First-principles data

When the reaction Si2H6(g) → SiH3* + SiH3* (dissociative adsorption; SiH3 goes to the Si atom and SiH3 to the Ge atom) at two neighbouring rebonded atoms at a step's foot (bare Si and bare Ge) on otherwise H-terminated Si(001)-(2×1) with rebonded SB steps (4.73 nm² cell) is calculated with r2SCAN+rVV10, the zero-point energy correction to the activation energy from the adsorbed state is 0.00 eV, the zero-point energy correction to the transition-state energy relative to the separated reactants is 0.01 eV, the ZPE(adsorbed state before reaction) − ZPE(separated reactants) is 0.01 eV and the change in zero-point energy from the separated reactants to the product is 0.04 eV.
When a C atom (in a molecule with no bond to the surface; bonded to 3 H and C) of intact adsorbed acetic acid on amorphous SiO2 with 4.1 OH groups/nm² (coverage 0.69 per nm²) is calculated with r2SCAN ΔSCF on r2SCAN+rVV10 geometries (remark: not checked against measurements; one small patch, and a learned potential made the glass; the surface is metastable, as it has a lower form), the C 1s XPS chemical shift referenced to the C atom bonded to C and 3 H in the free AcOH molecule is -0.42 eV, the C 1s BE shift due to initial-state effects (ref. C bound to 3 H and C in AcOH vapour) is 0.38 eV and the final-state contribution to the C 1s core-level shift relative to C bonded to 3 H and C in gas-phase AcOH is -0.80 eV.
When Si–O bond cleavage in Si(OSiH3)(OH)2-OSiH3 (SiO2 cluster model) by HF with acetic acid in aqueous solution (3 further explicit waters, etchant at 1 mol/L, its parts already together, associative path) is calculated with PBE0-D3(BJ)/SMD//B3LYP-D4 (remark: this method missed its lab check; the change with temperature is unreliable), the per-bond log10 TST rate (rate in s⁻¹) for 1 M preassociated etchant at T = 80 °C is 2.6.
When the reaction InCH3(g) → InCH3* (adsorption of a growth species) on H-covered AlN(000-1) (H on three top atoms in four, 1.00 nm² cell) is calculated with HSE06-D3(BJ)//r2SCAN+rVV10 (remark: not checked against measurements), the adsorption energy (negative if bound) is -1.34 eV.
We ran r2SCAN on an O atom (bonded to 1 In and 3 Ga; 2.99 Å from the defect) at an O vacancy holding one H (charge +1; as H on metal; the missing O was bonded to 3 Ga; nearest metals Ga at 1.8 Å, Ga at 1.8 Å, Ga at 2.2 Å, Ga at 3.5 Å and Ga at 3.9 Å) in amorphous In-Ga oxide (In:Ga = 1:5) (remark: not checked against measurements; a learned potential made the glass; without the cell's charged background, about 0.2 eV higher per unit of positive charge; with the core hole its sign may differ) and found that its initial-state O 1s core-level shift (CLS) from the mean O binding energy in the defect-free film is -0.23 eV and its defect-induced initial-state shift in the O 1s binding energy of the same atom is 0.11 eV.
We ran LAK on r2SCAN geometries on an H atom (neighbours Zn at 1.76 Å (which has 3 O), In at 1.91 Å (4 O); nearest O at 2.64 and 2.75 Å) at an O vacancy holding two H (charge +2; as one H on metal and a hydroxyl; the missing O was bonded to 1 In, 1 Ga and 1 Zn; nearest metals Zn at 1.9 Å, In at 2.1 Å, Ga at 2.7 Å, Zn at 3.4 Å and Zn at 3.4 Å) in a-InGaZnO4 (low density, 5.53 g/cc) (remark: such values missed their lab check, which had only other elements; a learned potential made the glass) and found that its electric quadrupole coupling constant C_Q of the ²H nucleus is 0.053 MHz and its asymmetry ηQ of the quadrupole coupling tensor is 0.30.
We ran rev-vdW-DF2 on CHCHCHCHCO* dissociation to CCHCHCHCO* + H* at the (111) surface of rhodium (remark: this method missed its lab check) and found that its energy barrier for the surface reaction from the adsorbed initial state is 0.60 eV.
When interstitial H at the interface between SiO2 and Si0.75Ge0.25(001) strained to the Si lattice (3.9 Å into the Si0.75Ge0.25 from interface 2, bonded to 2 Si at charge +1, bonded to 1 Si at charge -1) is calculated with HSE06 (remark: one site in one model; a metastable level; this method missed its lab check), the (+1/0) charge transition level above the VBM of Si0.75Ge0.25 is 0.59 eV, the E_CBM(Si0.75Ge0.25) − ε(+1/0) is 0.33 eV, the (+1/0) charge transition level above the VBM of amorphous SiO2 is 4.99 eV, the depth of the (+1/0) defect level below the conduction band edge of amorphous SiO2 is 2.48 eV, the (0/-1) charge transition level above the VBM of Si0.75Ge0.25 is 0.38 eV and the E_CBM(Si0.75Ge0.25) − ε(0/-1) is 0.54 eV.
We ran rev-vdW-DF2 on r2SCAN+rVV10 geometries on one Nb atom on freestanding graphene with a single C vacancy surrounded by 3 substitutional N atoms in place of its rim atoms (remark: not checked against measurements; the saddle is unconfirmed; leaving the opening costs more) and found that its penetration barrier through the sheet from the landing site is 2.53 eV.
When the gas-phase dissociative electron attachment e⁻ + SiCl(NMe2)3 → SiCl(NMe2)2 + NMe2⁻ is calculated with B2GP-PLYP-D3(BJ)//ωB97X-D3(BJ) (remark: not checked against measurements), the minimum energy thermochemically required for the reaction at 0 K is 3.73 eV.
We ran scalar-relativistic r2SCAN on a two-atom system of uncharged Ca and Zn in free space (lowest electronic state found, spin-unrestricted) and found that its ⟨S²⟩ value at R = 1.1 Å is 2.01, its ⟨S²⟩ value at R = 1.2 Å is 2.01, its ⟨S²⟩ value at R = 1.3 Å is 2.01, its ⟨S²⟩ value at R = 1.4 Å is 2.01, its ⟨S²⟩ value at R = 1.5 Å is 2.01 and its ⟨S²⟩ value at R = 1.6 Å is 2.01.
When the splitting of a free SeOCl molecule into neutral SeO and Cl fragments is calculated with r2SCAN-D4//ωB97X-D3(BJ) (remark: not checked against measurements), the energy required to break the bond at T = 0 K is 2.40 eV.
We ran a collision-limit estimate on r2SCAN-D4//PBE0-D3(BJ) on the gas-phase reaction [SrF2]2 → 2 SrF2 (remark: not checked against measurements) and found that its upper bound on log10(k∞/s⁻¹) at 200 °C is -11.6, its upper bound on log10(k∞/s⁻¹) at 300 °C is -6.3 and its upper bound on log10(k∞/s⁻¹) at 400 °C is -2.7.
We ran PBEsol ΔSCF on r2SCAN+rVV10 geometries on a surface Al atom (bonded to 6 Ru and 3 Al, and to Cl of the adsorbate; level with the adsorbate-free surface's top heavy atom) beside reacted HfCl4 (split into Cl3Hf (on Al and Ru) and Cl (on Al and Ru)) on clean RuAl(110) surface (coverage 1.00 per nm²) (remark: its lab check passed, but had no case like this; its calibration, in a metal, may not carry over; other products may be lower) and found that its Al 2p3/2 core-level binding energy (CLBE, Fermi-level reference, aligned to one measured peak) is 72.45 eV.
We ran scalar-relativistic CCSD(T) on a two-atom system of uncharged Xe and Ir in free space (lowest electronic state found, classical scattering by the repulsive part of the potential, by centre-of-mass energy) (remark: not checked against measurements) and found that its diffusion cross section at 100 eV is 5.82 Å², its diffusion cross section at 300 eV is 3.86 Å², its diffusion cross section at 1000 eV is 2.24 Å² and its diffusion cross section at 3000 eV is 1.26 Å².
We ran transition-state theory on HSE06-D3(BJ)//r2SCAN+rVV10 (no better than guessing on published processes) on the initial uptake of PCl3 with no inhibitor on bare Si(100), with buckled dimers (p(2×2)) versus amorphous Al2O3 with 7.2 OH per nm² (precursor at 10 Pa) (remark: r2SCAN+rVV10 missed its lab check on sticking probabilities; first steps on ideal surfaces, not a film's selectivity; one patch of a glass that a learned potential made; the limits are for a further step that takes 1 s or no time; the slab has a lower form; this approach missed its lab check on selectivity; uptake on Al2O3 may be too low; uptake on bare Si may be too high) and found that its decadic logarithm of the rate of uptake on adsorbate-free Si normalised to that on Al2O3 (lower bound, 400 °C) is 0.0, its decadic logarithm of the rate of uptake on adsorbate-free Si normalised to that on Al2O3 (lower bound, 500 °C) is 0.0, its decadic logarithm of the rate of uptake on adsorbate-free Si normalised to that on Al2O3 (lower bound, 600 °C) is 0.0, its upper bound of log₁₀ of the uptake rate on bare silicon relative to Al2O3 at 400 °C is 5.6, its upper bound of log₁₀ of the uptake rate on bare silicon relative to Al2O3 at 500 °C is 5.4 and its upper bound of log₁₀ of the uptake rate on bare silicon relative to Al2O3 at 600 °C is 5.3.
When HfCl4 adsorbed on unsupported graphene (coverage 0.77 per nm², intact) is calculated with r2SCAN+rVV10, the shortest adsorbate-surface Hf(ads)···C(surf) contact (non-bonded) is 4.08 angstrom and the largest Δd(Hf-Cl) on adsorption is 0.003 angstrom.
We ran PBE0-D3(BJ) on gaseous Mg(acac)2(OMe2) (acac: acetylacetonato) and found that its shortest Mg-O bond in the coordination sphere of the central atom is 1.976 angstrom, its maximum centre–ligand Mg–O bond distance is 2.124 angstrom, its IAO atomic charge at the Mg centre is 1.65 e and its atoms-in-molecules (AIM) charge of the central Mg atom is 1.78 e.
We ran r2SCAN+rVV10 on the 180° domain wall on (010) in polar orthorhombic (Pca21) Zr0.875Ce0.125O2 (with the tetragonal pattern reversed and the polar layers in register, which is locally Pbca, one random arrangement of 168 sites) and found that its lav(Zr), domain interior is 2.166 angstrom, its lav(Ce), domain interior is 2.287 angstrom and its mean bond distance around Zr atoms at the domain wall is 2.163 angstrom.
When cubic titanium(III) nitride (Fm-3m) (under a constant hydrostatic pressure of 4 GPa, in tension along [111], other stresses relaxed, stress and strain counted from the hydrostatic state) is calculated with r2SCAN (remark: past the first instability in r2SCAN), the strain enthalpy at 47.5% tensile strain is 2038.3 meV atom⁻¹.
We ran PBE0-D3(BJ)/SMD//B3LYP-D4 on water attack on cluster-modeled SiGeSn (Si(OH)3-SnH3) with Si-Sn bond rupture in aqueous solution (3 further explicit waters, in pure water, associative path) (remark: this method missed its lab check) and found that its Gibbs energy of activation at 25 °C taken as the largest increase from the reactants or any preceding minimum is 59.9 kJ/mol and its per-bond log10 TST rate (rate in s⁻¹) in water alone at T = 25 °C is 2.3.
We ran B2GP-PLYP-D3(BJ)//ωB97X-D3(BJ) on the gas-phase dissociative ionization e⁻ + SiH(NH2) → SiH + NH2⁺ + 2 e⁻ (remark: not checked against measurements) and found that its minimum energy thermochemically required for the reaction at 0 K is 15.54 eV.
We ran HSE06 on an N vacancy with added 2 H near the interface of Si3N4 on Si(001) (0.1 Å into the Si from interface 1) (remark: one site in one model) and found that its integrated spin density in charge state -1 is 0.00 μ_B.
When the polar Pca2₁ phase of ZrO2 with 6.25 cat.% Sc and 6.25 cat.% Nb (stress-free, one quasi-random Zr28Sc2Nb2O64 cell, uniform polarization reversal with the polar and spacer layers swapping roles) is calculated with r2SCAN+rVV10 (remark: not checked against measurements), the E_reversed − E_initial (dopants fixed in place) is 1.3 meV per formula unit and the spontaneous polarization Ps (half the switched charge along c) is 53.9 μC cm⁻².